HfAlGa2 (#123)
functional: r2SCAN meta-GGA
elastic-constant Debye temperature TD: 289.7 K

RbK2Cu3P2 (R-3m)
functional: DFT (PBEsol)
bulk elastic modulus: 30 GPa

PbCu3InS4 (Ama2)
functional: PET-OMat-S (machine-learned potential)
remark: without LO-TO splitting
top zone-centre optical mode: 333 cm⁻¹

MgRhNiIn (#216)
functional: DFT-LDA
density of states within about 0.2 eV of the Fermi energy: 0.534 states/eV per atom
average Fermi velocity: 4.629 10⁵ m/s

RhGa2Al6 (#189)
functional: DFT (PBEsol)
average volume per atom: 16 A^3/atom

Pt2Si3 (#194), +1% equibiaxial strain in (10-10)
functional: MS1
computed band gap Eg: 0.0 eV

Ru7Co (#166)
functional: DFT (PBEsol)
density of states within about 0.2 eV of the Fermi energy: 1.415 states/eV per atom
spin polarization ratio near the Fermi energy: -9.53 %
largest local magnetic moment (spin contribution): 1.342 μ_B

Hf3ZrO8 (#111)
functional: DFT (PBEsol)
formation energy from the elements: -3.6 eV per atom

PuSi2 (#191)
functional: MACE-MPA-0 (machine-learned potential)
remark: not the ground state; without LO-TO splitting
top zone-centre optical mode: 439 cm⁻¹

NiGeF4 (Pmn21)
functional: HSE06 hybrid DFT
largest local magnetic moment (spin contribution): 1.797 μ_B

Ca2LaInS4 (#65)
functional: DFT (PBEsol)
average volume per atom: 25 A^3/atom

OF2 (#62)
functional: rev-vdW-DF2
average volume per atom: 14 A^3/atom